InGaZnO$_{4}$ (amorphous, low density, 5.53 g/cm³), O atom (neighbours Ga at 1.82 Å (which has 3 O), Zn at 1.89 Å (4 O), Zn at 1.97 Å (4 O); 3.32 Å from the defect) at an O vacancy (charge +1; the missing O was bonded to 2 In and 1 Ga; nearest metals In at 2.0 Å, Ga at 2.0 Å, In at 2.7 Å, Ga at 2.9 Å and Zn at 3.3 Å) by HSE06 on r²SCAN geometries (remark: not checked against measurements; a learned potential made the glass; this form is never the stable one in HSE06) → isotropic ¹⁷O hyperfine coupling -34.4 MHz, principal ¹⁷O hyperfine value (smallest in size) -21.8 MHz, principal ¹⁷O hyperfine value (middle in size) -22.3 MHz, principal ¹⁷O hyperfine value (largest in size) -59.2 MHz